At the GGA-PBEsol level, O substituting for N (site 3 of 3) in Hf2Zr3N5 (R-3m) (20% O) shows a density of states within about 0.4 eV of the Fermi level of 0.332 states/eV per atom.

At the GGA-PBE level, FeCoB (Fmmm) shows a volume of 8.8 Å³/atom.

At the vdW-DF-C09 level, a (010)-oriented AgAl3 surface (R-3m) (7.2 Å thick film) (remark: doubtful: it includes the strain energy of another functional's geometry) shows a surface energy of 1.26 J/m2.

According to PBE+D3(BJ), a 2D sheet of Sb4Se3Te3 (Pm) (1L) has a mean electron effective mass of 0.11 m_e.

According to r2SCAN+rVV10, a sheet of BiSbSTe2 (R3m) (2 layers) has a cleavage energy of 0.30 J/m2.

According to r²SCAN, a neutral Zn vacancy in Zn2SiO4 (I-42d) (28-atom cell, from the pure elements) (remark: doubtful: it includes the strain energy of another functional's geometry) has a formation energy of 7.15 eV.

According to GGA-PBEsol, a (0001)-oriented TiTa2 surface (P-3m1) (8.5 Å thick film) has a surface energy of 2.92 J/m2.

At the r²SCAN level, HfO2 (P42/nmc) shows a theoretical band gap of 5.26 eV. As measured, HfO2 (monoclinic, P21/c) has a band gap of 5.7 eV.

According to PET-MAD-S 1.6 (machine-learned potential), K4PtPd (R-3m) has a lowest optical phonon at the zone centre (negative if imaginary) of 39.15 cm⁻¹.

At the SCAN level, a (110)-oriented Li4SrN2 surface (I4_1/amd) (5.4 Å thick film) (remark: doubtful: it includes the strain energy of another functional's geometry) shows a surface energy of 1.23 J/m2.

According to GGA-PBEsol, Mn2CoGaN (P4/mmm) has a density of states within about 0.4 eV of the Fermi level of 0.878 states/eV per atom, a spin polarisation near the Fermi level of -1.20 % and a largest spin moment on one atom of 1.405 μB.

According to r²SCAN, a neutral vacant O site (Va_O) (site 1 of 6) in LiCuAl10O16 (P2/m) (28-site supercell) has a theoretical widest gap near the Fermi level of 1.503 eV and a theoretical gap between filled and empty levels of 1.503 eV.

According to r2SCAN+rVV10, a (010)-oriented Ni3Sn3Bi surface (Cm) (8.2 Å thick film) has a density of states within about 0.2 eV of the Fermi level of 0.639 states/eV per atom.

According to GGA-PBE, a (11-20)-oriented GaAlNP surface (P3m1) (5.3 Å thick film) has an electron affinity of 4.45 eV.

According to r²SCAN, the (11-20) surface of Al5P3As2 (R3m) (7.9 Å film) has an ionization energy of 5.85 eV.

At the r²SCAN level, substitutional B on the C site (B_C) in MgCNi3 (Pm-3m) (on 1 of 8 sublattice sites) (remark: doubtful: it includes the strain energy of another functional's geometry) shows a substitution energy of -0.45 eV.

According to r2SCAN+D3(BJ)-ATM, a (11-20)-oriented Zr2IrAuSn2 surface (R3m) (11.3 Å thick film) has a surface energy of 2.00 J/m2.

According to GGA-PBE, substitutional Hf on the Ta site (Hf_Ta) in Ta2NbC2 (R-3m) (on 1 of 14 sublattice sites) has a substitution energy of -0.38 eV.

According to r²SCAN, substitutional In on the Ge site (In_Ge) in GeSi3C3Sn (P3m1) (on 1 of 4 sublattice sites) (remark: doubtful: it includes the strain energy of another functional's geometry) has a substitution energy of 0.98 eV.

According to MS2, a sheet of GeSe has an ionization energy of 4.51 eV.

At the SevenNet-0 (machine-learned potential) level, Hf3Si2 (P4/mbm) shows a formation energy of -0.83 eV/atom.

At the GGA-PBEsol level, FeCo6Pt (P4/mmm) shows a density of states within about 0.4 eV of the Fermi level of 1.201 states/eV per atom, a spin polarisation near the Fermi level of -50.70 % and a largest spin moment on one atom of 2.526 μB.

At the optB88-vdW level, a (11-20)-oriented NiFe surface (P-6m2) (4.9 Å thick film) shows a work function of 4.02 eV.

At the GGA-PBEsol level, a neutral Ti vacancy in γ-TiCu (P4/nmm) (32-atom cell, Ti-rich) (remark: doubtful: it includes the strain energy of another functional's geometry) shows a formation energy of 3.51 eV.